Calculated properties

When Ga substituting for Al near the a-Al2O3/a-InGa3Zn2O8 interface (distance to interface 1 = 0.2 Å, in a-InGa3Zn2O8, O coordination number 5) is calculated with TASK (remark: one site in one model; shallow levels aren't counted), the Fermi-level-independent charge state in the band gap of amorphous InGa3Zn2O8 is 0.00 e.